According to HSE06, a N–Ca defect pair (N_O–Ca_Hf) in m-HfO2 (charge +1, spin 1, on the O site with 3 Hf at a mean 2.08 Å, about C1 symmetry, nucleus: Hf with 7 O at 2.06 to 2.30 Å and 1 N at 2.93 Å, 2.93 Å from the atom with the most spin) (remark: the isotropic part lacks core polarization) has a smallest-magnitude principal value of the ¹⁷⁷Hf hyperfine tensor of 6.40 MHz, a ¹⁷⁷Hf principal hyperfine coupling constant (middle by magnitude) of 6.53 MHz and a ¹⁷⁷Hf HFC principal value Aii (greatest in magnitude) of 9.02 MHz.